Simulation summary

Crystal; Symmetry; System; Method; Remark; Result
In₂Ga₁₃Al₉N₁₅P₉; Cm; middle pair; HSE06; doubtful: it includes the strain energy of another functional's geometry; energy change ΔE on forming the pair from isolated defects -1.500 eV
CdSnZnO₃(010) slab; P2₁/m; 4.4 Å film; HSE06; -; "⟨dNN⟩ 1.987 Å; slab thickness between the outermost nuclei 2.535 Å; shortest interatomic distance 1.917 Å"
Li₂SrAsH; Cmcm; -; r2SCAN; -; volume 17.2 Å^3/atom
BeZn3Te4; I-42m; (100) surface, 6.0 Å film; HISS; doubtful: it includes the strain energy of another functional's geometry; surface formation energy 0.89 J/m2
VRuRhZn(110) slab; F-43m; 6.3 Å film; r2SCAN+SOC; -; surface formation energy 2.48 J/m2
ordered CdS₀.₄Se₀.₆; C2; -; PBEsol; -; E_f -0.60 eV per atom
RbKNaSb(110) slab; F-43m; 14.4 Å film; HSE06; -; theoretical band gap Eg 0.82 eV
CuZnAs(11-20) slab; P6₃mc; 6.2 Å film; PBEsol; -; workfunction 5.00 eV